## CH2CH on CH-precovered Ru(0001) (9.8 CH/nm²), cell cross-section 1.02 nm^2
rev-vdW-DF2 results
remark: this method missed its lab check on clean surfaces
formation energy (against CH4(g) and H2(g)): 1.49 eV
change in adsorption energy from the clean surface (positive if weaker): 0.27 eV

## amorphous hydrogenated silicon nitride (SiN:H) with 20 atomic percent hydrogen (simulation cell Si44N62H26), reaction Si-N + HF → Si-F + H-N of one molecule with one Si-N bond, representative scissile bond of 1.8 Å, attacked Si center 4-fold coordinated by N, departing N 3-fold by Si, angled 113° and 140° from that bond
r2SCAN+rVV10 results
remark: this method missed its lab check on reaction energies; the glass is a bond-switching model; the attacked bond doesn't fully break
free energy of reaction (each gas at 1 bar, 25 °C): 1.01 eV
free energy of reaction (each gas at 1 bar, 400 °C): 1.61 eV
free energy of reaction (each gas at 1 bar, 900 °C): 2.39 eV